Calculated properties

According to PBEsol on HSE06 geometries, Be on Ga's site next to C on O's site in beta-Ga2O3 (C2/m) (charge 0, spin 1/2, on the Ga site with 4 O at a mean 1.84 Å and the O site with 3 Ga at a mean 1.87 Å, about C1 symmetry, nucleus: O with 1 Be at 1.67 Å and 3 Ga at 2.00 to 2.09 Å, 2.8 Å from the atom with the most spin) (remark: this charge is never the stable one) has an isotropic ¹⁷O hyperfine coupling a of -11.5 MHz, an axial ¹⁷O hyperfine coupling b (A∥ = a + 2b) of -4.87 MHz, a quadrupole coupling eQVzz/h of ¹⁷O of -0.59 MHz and a net spin on the atom (in its Voronoi cell) of 0.030 electrons.
According to HSE06 hybrid DFT, C on O's site next to In on Hf's site in monoclinic HfO2 (P21/c) (charge 0, spin 1/2, on the O site with 3 Hf at a mean 2.08 Å, about C1 symmetry, nucleus: O with 4 Hf at 2.12 to 2.26 Å, 2.64 Å from the atom with the most spin) has an isotropic ¹⁷O hyperfine coupling a of -11.4 MHz, an axial ¹⁷O hyperfine coupling b (A∥ = a + 2b) of -3.11 MHz, a quadrupole coupling eQVzz/h of ¹⁷O of -0.86 MHz, a field-gradient asymmetry η of 0.46, a net spin on the atom (in its Voronoi cell) of 0.022 electrons and a net s spin on the atom (in its PAW sphere) of 0.001 electrons.
According to r2SCAN on HSE06 geometries, the Fe_La defect in hexagonal La2O3 (P-3m1) (charge +1, spin 3, about Cs symmetry, nucleus: O with 1 Fe at 1.90 Å and 3 La at 2.49 to 2.67 Å, 1.9 Å from the atom with the most spin, mean of 2 alike) (remark: in a test radical the isotropic part was over 25% off the all-electron value) has an isotropic ¹⁷O hyperfine coupling a of -11.3 MHz and an axial ¹⁷O hyperfine coupling b (A∥ = a + 2b) of 1.26 MHz.
At the PBEsol on HSE06 geometries level, a nearest-neighbor Ga_Zr–Ga_Zr pair in monoclinic ZrO2 (charge -1, spin 1/2, about C1 symmetry, nucleus: O with 4 Zr at 2.15 to 2.29 Å, 2.85 Å from the atom with the most spin) (remark: this charge is never the stable one) shows an isotropic ¹⁷O hyperfine coupling a of -1.83 MHz, an axial ¹⁷O hyperfine coupling b (A∥ = a + 2b) of -3.24 MHz, a quadrupole coupling eQVzz/h of ¹⁷O of 0.63 MHz and a net spin on the atom (in its Voronoi cell) of 0.018 electrons.
According to HSE06 hybrid DFT, Ga on Al's site next to Ga on Al's site in α-Al2O3 (R-3c) (charge +1, spin 1/2, about C1 symmetry, nucleus: O with 4 Al at 1.89 to 2.08 Å, 2.42 Å from the atom with the most spin) has an isotropic ¹⁷O hyperfine coupling a of -30.9 MHz, an axial ¹⁷O hyperfine coupling b (A∥ = a + 2b) of -40.9 MHz, a quadrupole coupling eQVzz/h of ¹⁷O of -2.53 MHz, a field-gradient asymmetry η of 0.50, a net spin on the atom (in its Voronoi cell) of 0.241 electrons and a net s spin on the atom (in its PAW sphere) of 0.006 electrons.
At the DD-PBE0 on HSE06 geometries level, the Os_Ti defect in rutile (TiO2) (charge +3, spin 1/2, about D2h symmetry, nucleus: O with 3 Ti at 1.93 to 2.00 Å, 3.5 Å from the atom with the most spin, mean of 4 alike) shows an isotropic ¹⁷O hyperfine coupling a of -0.10 MHz, an axial ¹⁷O hyperfine coupling b (A∥ = a + 2b) of -0.77 MHz and a net spin on the atom (in its Voronoi cell) of 0.003 electrons.
According to DD-PBE0 on HSE06 geometries, a nearest-neighbor F_O–La_Hf pair in hafnon (HfSiO4) (charge -1, spin 1/2, about Cs symmetry, nucleus: O with 1 Si at 1.64 Å and 2 Hf at 2.12 to 2.17 Å, 2.88 Å from the atom with the most spin) (remark: this charge is never the stable one) has an isotropic ¹⁷O hyperfine coupling a of -65.9 MHz, an axial ¹⁷O hyperfine coupling b (A∥ = a + 2b) of -7.73 MHz, a quadrupole coupling eQVzz/h of ¹⁷O of -2.71 MHz and a net spin on the atom (in its Voronoi cell) of 0.068 electrons.
According to PBEsol on HSE06 geometries, Ni on Sn's site in rutile SnO2 (P42/mnm) (charge -2, spin 1, about D2h symmetry, nucleus: O with 2 Sn at 2.01 Å and 1 Ni at 2.08 Å, 2.08 Å from the atom with the most spin, mean of 2 alike) (remark: not a gapped ground state in this method) has an isotropic ¹⁷O hyperfine coupling a of -33.8 MHz, an axial ¹⁷O hyperfine coupling b (A∥ = a + 2b) of -4.05 MHz, a quadrupole coupling eQVzz/h of ¹⁷O of 6.53 MHz and a net spin on the atom (in its Voronoi cell) of 0.063 electrons.
According to HSE06 hybrid DFT, Al on Zr's site next to Y on Hf's site in HfZrO4 (Pc) (polar orthorhombic phase, Hf and Zr in alternate (001) planes, charge -1, spin 1/2, about C1 symmetry, nucleus: O with 1 Al at 1.92 Å, 1 Zr at 2.40 Å and 1 Y at 2.43 Å, with the most spin) (remark: this charge is never the stable one) has an isotropic ¹⁷O hyperfine coupling a of -49.4 MHz, an axial ¹⁷O hyperfine coupling b (A∥ = a + 2b) of -124 MHz, a quadrupole coupling eQVzz/h of ¹⁷O of -13.6 MHz, a field-gradient asymmetry η of 0.31, a net spin on the atom (in its Voronoi cell) of 0.820 electrons and a net s spin on the atom (in its PAW sphere) of 0.012 electrons.
According to r2SCAN on HSE06 geometries, the Tc_Ti defect in antiferrodistortive SrTiO3 (charge 0, spin 3/2, about C1 symmetry, nucleus: O with 1 Ti at 1.90 Å, 1 Tc at 2.00 Å and 2 Sr at 2.67 to 2.72 Å, 2.0 Å from the atom with the most spin) (remark: some of the distortion may be the host's own; in a test radical the isotropic part was over 25% off the all-electron value) has an isotropic ¹⁷O hyperfine coupling a of -1.67 MHz and an axial ¹⁷O hyperfine coupling b (A∥ = a + 2b) of 1.63 MHz.
According to PBEsol on HSE06 geometries, a nearest-neighbor F_O–Y_Ge pair in quartz-type GeO2 (charge -1, spin 1/2, about C1 symmetry, nucleus: O with 2 Ge at 1.74 to 1.77 Å, 1.77 Å from the atom with the most spin) (remark: this charge is never the stable one) has an isotropic ¹⁷O hyperfine coupling a of -34.6 MHz, an axial ¹⁷O hyperfine coupling b (A∥ = a + 2b) of -10.8 MHz, a quadrupole coupling eQVzz/h of ¹⁷O of -7.16 MHz and a net spin on the atom (in its Voronoi cell) of 0.066 electrons.
At the r2SCAN on HSE06 geometries level, Au on In's site in bixbyite In2O3 (Ia-3) (charge +1, spin 1/2, on the In site with 6 O at a mean 2.18 Å, about Ci symmetry, nucleus: O with 3 In at 2.13 to 2.20 Å and 1 Au at 2.27 Å, 2.27 Å from the atom with the most spin, mean of 2 alike) (remark: this charge is never the stable one; in a test radical the isotropic part was over 25% off the all-electron value) shows an isotropic ¹⁷O hyperfine coupling a of -90.1 MHz and an axial ¹⁷O hyperfine coupling b (A∥ = a + 2b) of -37.9 MHz.